Computed values

| Formula | System | Method | Tensile surface stress τ averaged over in-plane directions [N/m] |
|---|---|---|---|
| C15 TmIr2 | (111) surface plane, terminated by a half layer of Ir over Tm | r²SCAN | 3.1 |